Computed values

Crystal, System, Functional, Remark, E_onset(with defect) − E_onset(without defect) for the same atom's O K-edge absorption [eV], Shift in the center of gravity of the O K-edge absorption relative to the same atom without the defect [eV]
amorphous Ga-Zn oxide (Ga:Zn = 1:1), "O atom (of a hydroxyl; neighbours Ga at 1.88 Å (which has 4 O), Zn at 2.07 Å (5 O), Zn at 2.27 Å (5 O); H at 1.001 Å; 1.0 Å from the defect) at interstitial H (charge +1; as a hydroxyl; nearest metals Ga at 2.2 Å, Zn at 2.4 Å, Zn at 2.5 Å, Zn at 2.6 Å and Ga at 2.7 Å)", r2SCAN with half a core hole, such values missed their lab check; a learned potential made the glass, 1.97, 1.24
amorphous InGaZnO4 of low density (5.24 g/cm³), "O atom (of a hydroxyl; neighbours In at 2.13 Å (which has 5 O), In at 2.19 Å (6 O); H at 0.987 Å; 0.99 Å from the defect) at interstitial H (charge +1; as a hydroxyl; nearest metals In at 2.6 Å, In at 2.6 Å, In at 2.9 Å, Ga at 3.1 Å and In at 3.1 Å)", r2SCAN with half a core hole, such values missed their lab check; a learned potential made the glass, 1.97, 1.54